HISS predicts that near-interfacial V_O defect containing 2 added H atoms, a-Al2O3 on a-InGaZn4O7 (depth in a-InGaZn4O7 = 2.2 Å, relative to interface 1) (remark: one site in one model; a lower structure may be missing; not checked against measurements) has a binding energy of 2 H relative to free atoms (positive = bound), in charge state +2 before and after of 5.98 eV.